Calculated properties

Compound  Case  Theory  Result
intermediate in the aqueous cleavage of the Si-O bond of SiH2(GeH3)-OH (a cluster model of SiGe) by OH⁻  3 further explicit waters, etchant at 1 mol/L, associative path; at this point: adduct  B3LYP-D4/C-PCM  r(Si–O_leaving) 1.696 Å
first transition state in the aqueous cleavage of the Si-O bond of SiH(SiH3)2-OH (a cluster model of silicon) by water (helped by H3PO4)  3 further explicit waters, etchant at 1 mol/L, associative path; at this point: Si-O forms and H transfer  B3LYP-D4/C-PCM  r(Si–O_leaving) 1.776 Å; imaginary frequency magnitude 366 cm⁻¹; interatomic distance r(Si-O) for the developing bond 2.522 Å; attack angle relative to the bond to the leaving group 168 deg
second transition state in the aqueous cleavage of the Si-O bond of Si(OH)3-OPO(OH)2 (a cluster model of phosphosilicate glass) by F⁻ with NH4⁺  3 further explicit waters, etchant at 1 mol/L, its parts already together, associative path; at this point: Si-O breaks  B3LYP-D4/C-PCM  r(Si–O_leaving) 2.255 Å; imaginary frequency magnitude 149 cm⁻¹
first intermediate in the aqueous cleavage of the Si-O bond of SiF3-OSn(OH)3 (a cluster model of a silicate of Sn) by H3PO4  3 further explicit waters, etchant at 1 mol/L, associative path; at this point: adduct  B3LYP-D4/C-PCM  r(Si–O_leaving) 1.612 Å
the intermediate in the aqueous cleavage of the Si-O bond of Si(OH)3-OSi(OSiH3)3 (a cluster model of SiO2) by acid hydrolysis with H3O⁺  3 further explicit waters, etchant at 1 mol/L, associative path; at this point: adduct  B3LYP-D4/C-PCM  r(Si–O_leaving) 1.914 Å
transition state of the gas-phase ligand exchange Ni(dmap)2 + SiH(CH3)3 → NiH(dmap) + Si(CH3)3(OCH(CH2N(CH3)2)(CH3))  triplet path; dmap: 1-dimethylamino-2-propoxide  ωB97X-D3(BJ)  Si···O separation in the nascent bond 2.16 Å; Mayer bond order of the incipient Si···O bond 0.34
the third transition state in the aqueous cleavage of the Si-O bond of Si(OSiH3)F2-OSiH3 (a cluster model of SiO2) by water  1 further explicit water, in pure water, associative path; at this point: Si-O breaks  B3LYP-D4/C-PCM  r(Si–O_leaving) 2.259 Å; imaginary frequency magnitude 155 cm⁻¹
TS1 (SiF3-OSi(OH)3 + H3PO4, Si–O cleavage, SiO2 cluster model, aq.)  no further explicit waters, etchant at 1 mol/L, associative path; at this point: Si-O forms  B3LYP-D4/C-PCM  r(Si–O_leaving) 1.608 Å; imaginary frequency magnitude 161 cm⁻¹; interatomic distance r(Si-O) for the developing bond 2.221 Å; attack angle relative to the bond to the leaving group 84 deg